DFT results

Task: estimate the r²SCAN result for spinel Cr2HgS4.
Answer: spin moment of Cr 2.80 μB
In the lab, it shows an ordered moment of 2.71 μB (for Cr, 4.2 K).